Simulation summary

crystal & symmetry & case & method & result & experimental value \\
\hline
As₂TeSe₂ & P2₁/c & - & r2SCAN+rVV10 & ρ_calc 5.23 g/cm³; energy above the convex hull of competing phases -2 meV atom⁻¹; crystal binding energy relative to isolated atoms 2.90 eV atom⁻¹ & - \\
calcium silver antimonide CaAgSb & Pnma & - & DFT (PBE) & ρ_calc 5.89 g/cm³; energy above the convex hull of competing phases 8 meV atom⁻¹; crystal binding energy relative to isolated atoms 3.08 eV atom⁻¹; DOS at EF 0.02 per eV per atom & - \\
Cs2KGaF6 & Fm-3m & - & DFT (r2SCAN) & ρ_calc 4.48 g/cm³; energy above the convex hull of competing phases -38 meV atom⁻¹; crystal binding energy relative to isolated atoms 4.10 eV atom⁻¹ & - \\
lithium tantalum oxide Li₃TaO₄ & I4/mmm & - & r2SCAN+rVV10 & ρ_calc 6.28 g/cm³; crystal binding energy relative to isolated atoms 5.76 eV atom⁻¹ & - \\
strontium beryllium sulfide SrBeS₂ & I4̄2d & - & DFT (r2SCAN) & ρ_calc 3.30 g/cm³; energy above the convex hull of competing phases 166 meV atom⁻¹; crystal binding energy relative to isolated atoms 4.55 eV atom⁻¹ & - \\
HeZr₆Nb₄Ge₆ & P3̄1m & no spin & DFT (r2SCAN) & ρ_calc 7.38 g/cm³; crystal binding energy relative to isolated atoms 5.47 eV atom⁻¹; DOS at EF 0.727 per eV per atom & - \\
AcPd intermetallic & Fm3̄m & - & DFT (PBE) & ρ_calc 9.05 g/cm³; energy above the convex hull of competing phases 29 meV atom⁻¹; crystal binding energy relative to isolated atoms 4.47 eV atom⁻¹; DOS at EF 0.55 per eV per atom & - \\
AcSBr & Pnma & - & r2SCAN+rVV10 & ρ_calc 6.58 g/cm³; energy above the convex hull of competing phases -29 meV atom⁻¹; crystal binding energy relative to isolated atoms 5.32 eV atom⁻¹ & - \\
barium magnesium silicide BaMgSi & P4/nmm & - & r2SCAN+rVV10 & ρ_calc 3.75 g/cm³; energy above the convex hull of competing phases -94 meV atom⁻¹; crystal binding energy relative to isolated atoms 3.44 eV atom⁻¹; DOS at EF 0.09 per eV per atom & density 3.81 g/cm³ (anti-PbFCl type, directly measured density) \\
barium gadolinium yttrium oxide Ba₃Gd₂Y₂O₉ & R3 & - & DFT (r2SCAN) & ρ_calc 6.28 g/cm³; energy above the convex hull of competing phases 10 meV atom⁻¹; crystal binding energy relative to isolated atoms 6.42 eV atom⁻¹ & - \\
rubidium bismuth zirconium oxide Rb₃BiZrO₆ & C2 & - & r2SCAN+rVV10 & ρ_calc 5.37 g/cm³; energy above the convex hull of competing phases 98 meV atom⁻¹; crystal binding energy relative to isolated atoms 4.56 eV atom⁻¹ & - \\
barium nickel gallium oxide Ba₅Ni₃Ga₂O₁₄ & P3̄m1 & - & r2SCAN+U & ρ_calc 6.18 g/cm³; energy above the convex hull of competing phases 66 meV atom⁻¹ & - \\
barium aluminum silicide BaAl₂Si₂ & I4/mmm & - & DFT (PBEsol) & ρ_calc 3.86 g/cm³; DOS at EF 0.23 per eV per atom & - \\
HfZr2 & C2/m & - & DFT (r2SCAN) & ρ_calc 8.80 g/cm³; crystal binding energy relative to isolated atoms 5.92 eV atom⁻¹; DOS at EF 0.723 per eV per atom & - \\
AlOF & P2₁/c & - & DFT (r2SCAN) & ρ_calc 3.28 g/cm³; energy above the convex hull of competing phases 53 meV atom⁻¹; crystal binding energy relative to isolated atoms 5.94 eV atom⁻¹ & - \\
magnesium vanadium oxide MgVO₃ & Cmcm & - & r2SCAN+U & ρ_calc 2.95 g/cm³; energy above the convex hull of competing phases -1 meV atom⁻¹ & - \\
CuAlTe2 & I-42d & - & r2SCAN+D4 & ρ_calc 5.30 g/cm³; energy above the convex hull of competing phases -32 meV atom⁻¹ & density 5.5 g/cm³ (chalcopyrite) \\
sodium uranium phosphide Na₂UP₂ & P3̄m1 & - & DFT (r2SCAN) & ρ_calc 4.92 g/cm³; energy above the convex hull of competing phases 20 meV atom⁻¹; crystal binding energy relative to isolated atoms 3.69 eV atom⁻¹; DOS at EF 0.48 per eV per atom & - \\
TiTeSe4 & Cmcm & - & optB86b-vdW & ρ_calc 5.26 g/cm³; DOS at EF 0.082 per eV per atom & - \\
YCuPb & F-43m & - & DFT (r2SCAN) & ρ_calc 8.57 g/cm³; energy above the convex hull of competing phases -67 meV atom⁻¹; crystal binding energy relative to isolated atoms 4.14 eV atom⁻¹; DOS at EF 0.13 per eV per atom & - \\
PrAuSi & P63/mmc & - & DFT (r2SCAN) & ρ_calc 8.94 g/cm³; energy above the convex hull of competing phases -25 meV atom⁻¹; DOS at EF 0.49 per eV per atom & - \\
barium nickel silicide BaNi₂Si₂ & I4/mmm & - & r2SCAN+rVV10 & ρ_calc 5.39 g/cm³; energy above the convex hull of competing phases 74 meV atom⁻¹; crystal binding energy relative to isolated atoms 4.86 eV atom⁻¹; DOS at EF 0.48 per eV per atom & - \\
body-centered tetragonal Pa & - & - & DFT (r2SCAN) & ρ_calc 15.67 g/cm³; crystal binding energy relative to isolated atoms 6.37 eV atom⁻¹; DOS at EF 2.156 per eV per atom & density 15.4 g/cm³ (tetragonal, 298 K), cohesive energy 607 kJ/mol (atomisation enthalpy at 298 K) \\
Rh₂GeTe & P2₁/c & - & DFT (PBEsol) & ρ_calc 9.93 g/cm³; DOS at EF 0.43 per eV per atom & - \\
Lu2MgNiCd & P4mm & - & DFT (r2SCAN) & ρ_calc 8.56 g/cm³; energy above the convex hull of competing phases 20 meV atom⁻¹; crystal binding energy relative to isolated atoms 3.52 eV atom⁻¹; DOS at EF 0.45 per eV per atom & - \\
Pb2MgWO6 & Fm-3m & - & DFT (r2SCAN) & ρ_calc 9.42 g/cm³; energy above the convex hull of competing phases 16 meV atom⁻¹; crystal binding energy relative to isolated atoms 5.32 eV atom⁻¹ & Pb2MgWO6 (C2221): density 9190 kg/m³ \\
mercury cobalt sulfide HgCo₂S₂ & I4/mmm & - & DFT (PBE) & ρ_calc 5.60 g/cm³; energy above the convex hull of competing phases 53 meV atom⁻¹; crystal binding energy relative to isolated atoms 3.59 eV atom⁻¹; DOS at EF 0.53 per eV per atom & - \\
nickel gallium carbide Ni₇Ga₇C & P1̄ & no spin & DFT (r2SCAN) & ρ_calc 8.50 g/cm³; crystal binding energy relative to isolated atoms 4.16 eV atom⁻¹; DOS at EF 0.339 per eV per atom & - \\
Zn2(BO3)(OH) & P21 & - & r2SCAN+rVV10 & ρ_calc 3.83 g/cm³; energy above the convex hull of competing phases 29 meV atom⁻¹; crystal binding energy relative to isolated atoms 4.78 eV atom⁻¹ & - \\
actinium iridium arsenide AcIr₂As & P6₂22 & - & DFT (r2SCAN) & ρ_calc 13.70 g/cm³; energy above the convex hull of competing phases 83 meV atom⁻¹; crystal binding energy relative to isolated atoms 5.97 eV atom⁻¹; DOS at EF 0.32 per eV per atom & - \\
ScGeSbO₆ & P4₂nm & - & DFT (r2SCAN) & ρ_calc 5.67 g/cm³; crystal binding energy relative to isolated atoms 5.33 eV atom⁻¹ & - \\
CaLaSi2 & Pmmn & - & DFT (r2SCAN) & ρ_calc 3.93 g/cm³; energy above the convex hull of competing phases 16 meV atom⁻¹; crystal binding energy relative to isolated atoms 4.55 eV atom⁻¹; DOS at EF 0.50 per eV per atom & - \\